{"formula": "Tl3Dy2ErTe6", "sg": "C2/m", "xc": "r2SCAN+rVV10 shifted to the HSE06 gap", "remark": "4f levels left out", "calculated energy difference ΔE (absorption onset minus band gap) [eV]": 1.41, "direct absorption onset at α = 10 μm⁻¹ [eV]": 2.86, "direct absorption coefficient at 589 nm [per μm]": 0.068, "ideal solar cell efficiency for a 0.5 μm thick absorber with direct absorption only [%]": 5.0}